Within r²SCAN, ordered inverse spinel Ga₂MgO₄ (P4₁22) is found to have a basal-plane hole effective mass of 1.6 m0 and an effective mass of holes in the c direction of 3.9 m0. Within r²SCAN+rVV10, ZnMnAl4Se8 (P-4) is found to have a basal-plane hole effective mass of 4.2 m0 and an effective mass of holes in the c direction of 3.4 m0. Within r²SCAN+rVV10, K2SeBr6 (P4/mnc) is found to have a basal-plane hole effective mass of 1.0 m0 and an effective mass of holes in the c direction of 23 m0. V₂O₃F₃ (P1) was studied in r²SCAN+U, where its hole effective mass along [010] equals 21 m0. ZnNi4O8 (R-3m) was studied in r²SCAN+U, where its basal-plane hole effective mass equals 1.1 m0 and its effective mass of holes in the c direction equals 1.1 m0. ZnCd₂MgSe₄ (I-4) was studied in r²SCAN+rVV10, where its basal-plane hole effective mass equals 0.86 m0 and its effective mass of holes in the c direction equals 0.87 m0. Within r²SCAN+rVV10, Bi2GeS4 (Pnma) is found to have a hole effective mass along [010] of 0.65 m0, an effective mass of holes in the c direction of 1.2 m0 and an a-axis hole mass mh,a of 1.8 m0. C11H8N2 (Fdd2) was studied in r²SCAN+rVV10, where its effective mass of holes in the c direction equals 6.4 m0, its hole effective mass along [010] equals 11 m0 and its a-axis hole mass mh,a equals 14 m0.